Calculated properties

Calculations on Nb3Ge2Sn (#156) with DFT (PBEsol) yield a density of states within about 0.4 eV of the Fermi level of 0.862 states/eV per atom, an elastic constant C11 of 110.4 GPa, an elastic constant C12 of 115.2 GPa, an elastic constant C13 of 70.56 GPa, an elastic constant C33 of 122.6 GPa and an elastic constant C44 of -5.61 GPa.
With DFT (r2SCAN), we obtain for intermetallic MgZrRhIn (#216) (remark: doubtful: two programs disagree under PBEsol) an electron-phonon coupling constant λ of 0.788.
With hybrid DFT (HSE06), we obtain for hcp Hf (P63/mmc) (+0.5% biaxial strain in the (10-10) plane) a density of states within about 0.2 eV of the Fermi level of 0.496 states/eV per atom, a mean Fermi velocity of 5.472 10⁵ m/s, an energy relative to the unstrained cell of 0.659 meV/atom and a mean in-plane stress, positive in tension of 1.079 GPa.
Calculations on intermetallic MgYAu4 (#216) with rVV10 yield an energy of formation of -0.47 eV/atom.
With PET-OMat-S (machine-learned potential), we obtain for intermetallic La2PtAu (#166) (remark: without LO-TO splitting) a top optical phonon of 123 cm-1.
With TM, we obtain for CuPN2 (I-42d) (+2.4% uniaxial strain along [001], other dimensions held) a computed smallest direct gap of 2.099 eV.
With hybrid DFT (HSE06), we obtain for In3Al3P5Bi (Cm) a computed smallest direct gap of 1.073 eV.
With vdW-DF-cx, we obtain for the scandium aluminum nitride Sc2Al3N5 (#44) (remark: doubtful: it includes the strain energy of another functional's geometry) an energy of formation of -1.78 eV/atom.
Calculations on Sn5Ge2Si3 (R3m) with LAK (remark: doubtful: it includes the strain energy of another functional's geometry) yield an energy of formation of 0.24 eV/atom.
With DFT (r2SCAN), we obtain for intermetallic Pd3NiZn2 (#123) a lattice constant a of 3.045 Å, a lattice constant c of 8.786 Å, a density of 10.37 g/cm³, a mean distance to the nearest neighbour of 2.595 Å and a mean distance from Ni to its 14 nearest neighbours of 2.755 Å.
Calculations on Ga3Tl2P3S3 (#6) (at the lattice parameters of Tl2In3P3S3) with DFT (r2SCAN) yield a lowest optical phonon at the zone centre (negative if imaginary) of 31.12 cm⁻¹.
Calculations on RbCsHCl (#160) with GW (G0W0@PBE) yield a computed smallest direct gap of 5.734 eV.
Calculations on the lead beryllium sulfide Pb3Be2S5 (#166) with DFT (r2SCAN) yield a density of states within about 0.2 eV of the Fermi level of 0.067 states/eV per atom.
With DFT (PBEsol), we obtain for the tantalum niobium silicide Ta2NbSi (#40) (-1% (010) biaxial strain) a density of states within about 0.2 eV of the Fermi level of 1.095 states/eV per atom, an energy relative to the unstrained cell of 3.325 meV/atom and a mean in-plane stress, positive in tension of -3.415 GPa.
With DFT (r2SCAN), we obtain for the indium aluminum arsenide InAl2As3 (#44) (-2.4% (001) biaxial strain) an energy relative to the unstrained cell of 9.874 meV/atom and a mean in-plane stress, positive in tension of -2.746 GPa.
Calculations on TaNbSi (Fmmm) with r2SCAN+SOC yield a density of states within about 0.2 eV of the Fermi level of 0.523 states/eV per atom.
With DFT-LDA, we obtain for the barium silver gallium germanide BaAg2GaGe (#107) (remark: without LO-TO splitting) a top optical phonon of 201 cm-1.
With evGW0@r2SCAN, we obtain for aluminum nitride (#216) a computed band gap of 5.25 eV. As measured, AlN (F-43m) has a band gap of 5.4 eV (zincblende, 0 K).
Calculations on the cesium gold manganese telluride CsAuMnTe2 (#67) with DFT-LDA (remark: not the ground state) yield a largest spin moment on one atom of 4.197 μB.
With PET-OMat-S (machine-learned potential), we obtain for NaCeOsH6 (F-43m) (at 8 GPa) a volume of 9.6 Å³/atom.
Calculations on intermetallic Ti3NbAl4 (#12) with HISS yield a computed band gap of 0.00 eV.
With HSE06+D3(BJ), we obtain for SnWS2Se2 (#187) a computed band gap of 0.00 eV.
Calculations on B2AsSb (R3m) (+1.5% uniaxial strain along [1-100]) with evGW0@r2SCAN yield a computed band gap of 1.16 eV.
With DFT-LDA, we obtain for RbKAuSb (Ama2) a hole mass (harmonic mean over directions) of 1.059 m_e.